Task: estimate the r2SCAN with spin–orbit coupling result for Sr2Zn2AsP2 (C2/m, no. 12).
Answer: band gap E_g including spin-orbit coupling (r2SCAN) 0.30 eV